With harmonic transition-state theory on RPBE//rev-vdW-DF2, we obtain for the reaction SiHCl3* → SiCl3* + H* on Si-terminated NbSi2(10-12) (remark: the saddle is mainly another motion than the bond's breaking) a base-10 logarithm of the per-site reverse rate constant in s⁻¹ at 300 °C and unit coverages of 4.6 and a log10 of the reactive sticking probability at 300 °C of -9.8.

Calculations on the dissociation of adsorbed CH3CHCH2 into adsorbed CH2CHCH2 and H on CH3C-precovered Rh(111) (4.0 CH3C per nm²) (supercell area of 1.01 nm²) with harmonic transition-state theory on RPBE//rev-vdW-DF2 yield a base-10 logarithm of the per-site reverse rate constant in s⁻¹ at 300 °C and unit coverages of 5.9.